Within r²SCAN, SrPdF6 [R-3] is found to have a computed band-gap energy of 2.6 eV.
Measurements on unstrained NiCl2 (R-3m) find a band gap of 4.7 eV. NiCl2 [P21/c, #14] (with the lattice vectors of PdCl2) was studied in MN15, where its computed band-gap energy equals 4.6 eV.
Within HSE06, TlInAl2Po4 [P4/mcc, #124] is found to have a computed band-gap energy of 0.3 eV.
Within r²SCAN, ordered Ga0.5Al0.5N [Cm, #8] (biaxially strained by +1.5% in the (100) plane) is found to have a computed band-gap energy of 3.2 eV.
TiMo7 [Cmmm, #65] (biaxially strained by -1% in the (100) plane) was studied in PBEsol, where its computed band-gap energy equals 0.0 eV.
Within AM05, Sc2AsSbO8 [Cmmm] is found to have a computed band-gap energy of 1.2 eV.
Within r²SCAN, Ni2Co3RuSi4 [Fmm2, #42] is found to have a computed band-gap energy of 0.0 eV.
Within v2-sregTM, Ti2Sn [P63/mmc, #194] is found to have a computed band-gap energy of 0.0 eV.